{"compound": "CaCu5-type LaNi5", "space_group": "P6/mmm", "system": "+2.25% shear strain between [0001] and [11-20]", "method": "PET-OMat-S (machine-learned potential)", "strain energy Es [meV/atom]": 1.471, "shear stress τ [GPa]": 1.469}
{"compound": "Fe5Hf4Sc", "space_group": "P4/mmm", "method": "MS-B86bl", "formation energy [eV per atom]": -0.32}
{"compound": "ordered HgSnAs0.5Sb1.5", "space_group": "C2", "method": "DFT-r2SCAN", "V/N [Å^3/atom]": 33.3}
{"compound": "VMnSe3", "space_group": "P21/m", "system": "(001) in-plane biaxial strain of +2.25%", "method": "HSE12s", "calculated bandgap energy [eV]": 0.00}